With N12, we obtain for Ba2 In4 Ir1 Ru1 in Amm2 (remark: doubtful: it includes the strain energy of another functional's geometry) a formation energy from the elements of -0.21 eV atom⁻¹. With r2SCAN+rVV10, we obtain for Pb1 Se8 Sr1 W2 in I-4 (remark: doubtful) a m_e* of 1.62 m₀. Calculations on Mg4 O7 Zn3 in R3m (under biaxial strain of -1.5% in the (11-20) plane) with BLYP yield a computed lowest direct bandgap of 2.714 eV. With GGA-PBEsol, we obtain for Ge3 La1 Mg4 in P4/mmm a formation energy from the elements of -0.44 eV atom⁻¹. With GGA-PBEsol, we obtain for Co5 Mo1 in Cmmm (remark: without LO-TO splitting) a highest Γ-point phonon frequency of 273 cm⁻¹. Calculations on O3 Pb1 Zn2 in Immm (under 10 GPa pressure) with HSE06+BSE yield an E_B of the lowest-lying direct exciton of 0.324 eV, an excitation energy of the lowest-lying bright excitonic state of 2.615 eV and a refractive index n at 589 nm with electron-hole interaction of 2.769. Calculations on Ge5SnS5Te in P3m1 with DFT-LDA (remark: doubtful: it includes the strain energy of another functional's geometry) yield a formation energy from the elements of -0.24 eV atom⁻¹. With r2SCAN+D3(BJ), we obtain for C7H9NO2Se in P1 (+1.2% uniaxial deformation along [001]) (remark: doubtful: the cell isn't fully relaxed) an average volume per atom of 9.8 Å³ per atom. With PET-MAD-S 1.6 (machine-learned potential), we obtain for In3 Ir4 Zn3 in P2/m a VRH shear modulus G of 40.02 GPa, a Hill-averaged Young's modulus of 109.6 GPa, an isotropic Poisson ratio (VRH) of 0.370, a speed of sound (longitudinal, polycrystalline) of 3.962 km/s, an isotropic aggregate V_S of 1.801 km/s and a Debye temperature from elastic constants of 232.3 K. With r2SCAN+rVV10, we obtain for Ge6 H12 N3 O1 P1 in R3m a m_e* of 0.91 m₀. With r²SCAN, we obtain for Ni1 Pt4 Ru1 Si4 in Amm2 a computed energy band gap of 0.00 eV. Calculations on coesite (SiO2) with HSE yield a computed energy band gap of 7.69 eV. When SiO2 (phase not stated) is measured, the band gap is 8.8 eV (approximate value). With r²SCAN, we obtain for Ga1 In1 Se3 Te1 Zn1 in P1 (-1.2% uniaxial deformation along [100]) a hole eff. mass (directional harmonic avg.) of 0.317 m₀, a strain energy per atom of 0.471 meV per atom and a uniaxial stress σ (positive in tension) of -0.422 GPa. With GGA-PBEsol, we obtain for LaO2 in Fm-3m a formation energy from the elements of -2.66 eV atom⁻¹. With r²SCAN, we obtain for infinite-layer SrCuO2 in P4/mmm a near-Fermi-level density of states (DOS, window half-width ≈ 0.2 eV) of 0.175 states/eV per atom and a mean carrier speed at the Fermi energy of 6.883 10⁵ m/s. With HSE, we obtain for Ag1 Ge2 Nb1 in P4/nmm a computed energy band gap of 0.00 eV. With rev-vdW-DF2, we obtain for Cd2 Ga1 Li1 S4 in I-4 (+4.5% (001) biaxial strain, out-of-plane dimension fixed) a computed lowest direct bandgap of 1.488 eV. With PBEsol+DMFT, we obtain for MnFe9CoPt in P4mm a largest long-lived d-shell local moment in the paramagnetic state of 2.995 Bohr magnetons and an instantaneous d-shell moment (maximum over sites) of 3.331 Bohr magnetons. With SCAN, we obtain for InN in P42/mnm (remark: doubtful: the gap is so narrow that the bands may be crossed or inverted) a computed energy band gap of 0.08 eV. When InN (P63mc) is measured, the band gap is 0.67 eV. Calculations on Ag1 Si2 Ti1 in P4/nmm with r²SCAN yield an elastic tensor component C33 of 179.4 GPa, an elastic tensor component C44 of 74.90 GPa, an isotropic Poisson ratio (VRH) of 0.267, a speed of sound (longitudinal, polycrystalline) of 6.194 km/s, an isotropic aggregate V_S of 3.491 km/s and a Debye temperature from elastic constants of 466.2 K. Calculations on Ca1 Lu3 Se4 in Cmmm with GGA-PBEsol yield a near-Fermi-level density of states (DOS, window half-width ≈ 0.2 eV) of 0.412 states/eV per atom, a VRH shear modulus G of 41.54 GPa, a Hill-averaged Young's modulus of 106.6 GPa, an isotropic Poisson ratio (VRH) of 0.283, a speed of sound (longitudinal, polycrystalline) of 4.072 km/s and an isotropic aggregate V_S of 2.239 km/s. With PBEsol+DMFT, we obtain for Al3 Fe1 Ir4 in P4/mmm a largest long-lived d-shell local moment in the paramagnetic state of 2.922 Bohr magnetons and an instantaneous d-shell moment (maximum over sites) of 3.054 Bohr magnetons. With r²SCAN, we obtain for Ag4Cu3Al in I4/mmm (+1.2% uniaxial strain along [001]) an average volume per atom of 14.8 Å³ per atom. With GGA-PBEsol, we obtain for Cd1 Ga2 Hf1 in P4/mmm a ρ of 10.14 g cm⁻³, a mean nearest-neighbour (NN) spacing of 2.896 angstrom, a lattice parameter a of 4.207 angstrom, a cell length c of 3.981 angstrom and a mean Cd-site bond distance (CN = 12) of 2.922 angstrom.